Calculated properties

## 49.1°[111] (0 1 -1)/(-4 5 -1) ATGB in fcc Rh
LAK + Landauer transport results
remark: the same calculation in r2SCAN missed its lab check; a form of nearly equal energy has another resistance
specific resistance: 0.398 fΩ m²
mean electron reflection probability (incident from the (0 1 -1) grain): 47.9 %
mean electron reflection probability (incident from the (-4 5 -1) grain): 48.6 %
Landauer conductance per area: 1.211 ×10¹⁵ S/m²